Computed values

Compound, System, Theory, Remark, Result
"near-interfacial V_O in an amorphous Al₂O₃/In₃GaZn₂O₈ bilayer, both layers amorphous", "3.3 Å into the amorphous Al2O3 from interface 1, at a site bonded to 4 Al", HSE06 hybrid DFT, one site in one model, "net spin moment (charge state 0) 0.00 μB; shortest distance across the vacancy, Al-Al (charge state 0) 2.69 Å"
"near-interface O vacancy with added NH, for a-Al₂O₃ on a-InGaZnO₄", 1.5 Å into the amorphous InGaZnO4 from interface 1, HSE06 hybrid DFT, one site in one model, "net spin moment (charge state +3) 1 μB; largest Hirshfeld spin of one atom, on N (charge state +3) 0.47 μB"
interstitial carbon near the 4H-SiC(11-20)/SiO₂ interface, "0.8 Å into the amorphous SiO2 from interface 1, bonded to 1 C + 1 O at charge +2, bonded to 1 C + 1 O + 1 Si at charge 0", HSE06 hybrid DFT, one site in one model, "net spin moment (charge state +1) 1 μB; length of the C atom's shortest bond, to O (charge state +1) 1.173 Å; intrinsic atomic orbital (IAO) charge of the C atom (charge state +1) 0.25 e; largest Hirshfeld spin of one atom, on C (charge state +1) 0.38 μB"
"near-interfacial V_O in an amorphous HfO₂/In₂O₃ bilayer, both layers amorphous", "1.3 Å into the amorphous In2O3 from interface 1, at a site bonded to 1 Hf + 3 In", HSE06 hybrid DFT, one site in one model, "net spin moment (charge state 0) 0.00 μB; shortest distance across the vacancy, In-In (charge state 0) 3.05 Å"
V_O + 2 H near the a-HfO₂/a-InGaZn₄O₇ interface, 0.2 Å into the amorphous HfO2 from interface 1, HSE06 hybrid DFT, one site in one model, net spin moment (charge state +2) 0.00 μB
one B atom on pristine 2D SiO₂ (freestanding hexagonal bilayer), at its deepest site, HSE06-D3(BJ) on r2SCAN+rVV10 geometries, -, net spin moment 1 μB; calculated gap between the filled and empty levels at Γ (in a periodic sheet of 84 atoms) 2.41 eV
Pt substituting for S in free-standing monolayer 2H-MoS₂, -, HSE06 hybrid DFT, "such sites, shapes and spins missed their lab check", "net spin moment (charge -1) 1 μB; distance from the Pt atom to its nearest neighbour, Mo (charge -1) 2.59 Å; Bader charge of the Pt atom (charge -1) -0.44 e"
H substituting for Te in free-standing monolayer 2H-MoTe₂, -, HSE06 hybrid DFT, "such sites, shapes and spins missed their lab check", "net spin moment (charge -1) 2 μB; distance from the H atom to its nearest neighbour, Mo (charge -1) 2.06 Å; Bader charge of the H atom (charge -1) -0.43 e"
an O vacancy with added 2 H near the interface of amorphous Al2O3 on amorphous InGaZn4O7, 0.7 Å into the amorphous Al2O3 from interface 1, HSE06 hybrid DFT, one site in one model, net spin moment (charge state 0) 0.00 μB
interstitial Mo inside the layer in free-standing monolayer 2H-MoSe2, -, HSE06 hybrid DFT, "the same atoms are lower as another defect; may be a broken-symmetry spin state; such sites, shapes and spins missed their lab check", net spin moment (charge -1) 1 μB; net spin moment (charge -2) 0.0 μB
Si vacancy defect near the (001) Si/Si₃N₄ interface, "1.1 Å into the Si from interface 2, at a site bonded to 2 N + 2 Si", HSE06 hybrid DFT, one site in one model, "net spin moment (charge state +2) 0.00 μB; shortest distance across the vacancy, N-Si (charge state +2) 1.73 Å"
model 2 of the a-SiO₂/a-InGaZnO₄ interface with a nearby O vacancy and added Se, 0.5 Å into the amorphous InGaZnO4 from interface 1, HSE06 hybrid DFT, one site in one model, "net spin moment (charge state +1) 1 μB; length of the Se atom's shortest bond, to Si (charge state +1) 2.358 Å; intrinsic atomic orbital (IAO) charge of the Se atom (charge state +1) -0.18 e; largest Hirshfeld spin of one atom, on Se (charge state +1) 0.72 μB"
an O vacancy near the interface of Al2O3 on Si(001), "3.8 Å into the amorphous Al2O3 from interface 2, the lower (001) face of Si against Al2O3, at a site bonded to 3 Al", HSE06 hybrid DFT, one site in one model, "net spin moment (charge state +1) 1 μB; shortest distance across the vacancy, Al-Al (charge state +1) 2.97 Å; largest Hirshfeld spin of one atom, on Al (charge state +1) 0.41 μB"
Nb on W's site beside N on S's site in free-standing monolayer 2H-WS2, -, HSE06 hybrid DFT, "such sites, shapes and spins missed their lab check", "net spin moment (charge 0) 0.0 μB; distance from the Nb atom to its nearest neighbour, N (charge 0) 2.00 Å; Bader charge of the Nb atom (charge 0) 1.82 e; distance from the N atom to its nearest neighbour, W (charge 0) 1.98 Å; Bader charge of the N atom (charge 0) -1.27 e; net spin moment (charge -1) 1 μB"
Ni on Hf's site in free-standing monolayer 1T-HfS2, -, HSE06 hybrid DFT, "the spin is unsure; such sites, shapes and spins missed their lab check", net spin moment (charge 0) 2 μB
"O3≡Si• dangling bond near the SiO₂/Si₀.₅Ge₀.₅(001) interface, with the Si₀.₅Ge₀.₅ pseudomorphically strained to Si", 3.2 Å into the amorphous SiO2 from interface 2, HSE06 hybrid DFT, one site in one model, "net spin moment (charge state 0) 1 μB; length of the Si atom's shortest bond, to O (charge state 0) 1.63 Å; intrinsic atomic orbital (IAO) charge of the Si atom (charge state 0) 1.40 e; largest Hirshfeld spin of one atom, on Si (charge state 0) 0.63 μB"